Calculated properties

Q: What does SevenNet-l3i5 (machine-learned potential) give for NbZrCN in P3m1?
A: The bulk modulus B0 is 280 GPa.

Q: What does MACE-MPA-0 (machine-learned potential) give for MnFe2Co in P4mm?
A: The bulk modulus B0 is 158 GPa.

Task: estimate the PET-OMat-S (machine-learned potential) result for AgCdAsS3 in Cc.
Answer: bulk modulus B0 27 GPa

Q: What does SevenNet-0 (machine-learned potential) give for ScIn2GaO6 in R3?
A: The bulk modulus B0 is 163 GPa.

Task: estimate the PET-OMAD-S (machine-learned potential) result for Y9ScIn2N12 in C2/m.
Answer: bulk modulus B0 165 GPa

Task: estimate the MACE-MPA-0 (machine-learned potential) result for HfTi2N3 in P-3m1.
Answer: bulk modulus B0 255 GPa

In experiments on AlCo (CsCl type, Pm-3m), the bulk modulus is 162 GPa.
Q: What does optB88-vdW give for AlCo in P4/mmm?
A: The bulk modulus B0 is 185 GPa.

Task: estimate the PET-MAD-S 1.6 (machine-learned potential) result for InAl7N4P4 in Cm.
Answer: bulk modulus B0 125 GPa

Task: estimate the PET-MAD-S 1.6 (machine-learned potential) result for Hf2TaNbV8 in R3m.
Answer: bulk modulus B0 131 GPa

Q: What does PET-OMAD-S (machine-learned potential) give for Nowotny–Juza LiCdAs?
A: The bulk modulus B0 is 48 GPa.

Q: What does PET-OMat-S+D3(BJ) (machine-learned potential) give for InGaSe2 in P-3m1?
A: The bulk modulus B0 is 30 GPa.

Task: estimate the DFT-r2SCAN result for ScLaBiFeO6 in R3 (remark: not the ground state).
Answer: bulk modulus B0 125 GPa

Q: What does PET-OMat-S (machine-learned potential) give for IrPdGe2 in Pmc21?
A: The bulk modulus B0 is 147 GPa.

Measurements on NaBr (Fm-3m) find a bulk modulus of 20.4 GPa (shock wave).
Q: What does PET-OMat-S (machine-learned potential) give for rocksalt sodium bromide?
A: The bulk modulus B0 is 21 GPa.

Task: estimate the DFT-PBEsol result for Sn3Ge3SeS2Te3 in Cm.
Answer: bulk modulus B0 43 GPa

Q: What does DFT-PBEsol give for Cu2ZrWO6 in R-3?
A: The bulk modulus B0 is 221 GPa.